First-principles data

La4Al3Cd (C2/m) by DFT (r2SCAN) -> enthalpy of formation -0.44 eV atom⁻¹
Ag2ScAlO4 (P2/m) by SCAN (remark: doubtful: it includes the strain energy of another functional's geometry) -> enthalpy of formation -2.36 eV atom⁻¹
monoclinic Cd2Sn2SiO8 (C2/m, no. 12) by DFT-PBEsol -> enthalpy of formation -1.63 eV atom⁻¹
triclinic Pt2NiPdS8 (P-1, no. 2) by DFT (LDA) (remark: doubtful: it includes the strain energy of another functional's geometry) -> enthalpy of formation -0.47 eV atom⁻¹